compound, symmetry, case, method, conduction-band effective mass [m_e]
orthorhombic PbCsBr3, "Amm2, orthorhombic", uniaxial strain ∥ [010]: +1.2%, DFT-PBEsol, 0.22